Computed values

## AlN, neutral nitrogen monovacancy in a sheet, 32-site supercell
DFT-LDA results
work function: 2.86 eV

## LiTa₂S₄ in P3̄m1, atomically thin sheet, 1 ML
r2SCAN meta-GGA results
work function: 5.90 eV

## Hf3NbC4 in R-3m, (11-20) surface, 6.5 Å film
r2SCAN meta-GGA results
work function: 3.36 eV

## Na₂PdAs₂ in Cmcm, (100) facet, 9.0 Å thin film
GGA-PBE results
work function: 3.53 eV